At the r2SCAN+U level, rhombohedral K4Fe3F12 (R-3m) shows an energy of formation of -2.9 eV/atom.